Crystal, Symmetry, Theory, Phonon-limited resistivity at 300 K [μΩ cm]
C15 CaAl2, Fd-3m, r2SCAN, 10
DyIr₂Si₂, P4/nmm, r2SCAN, 42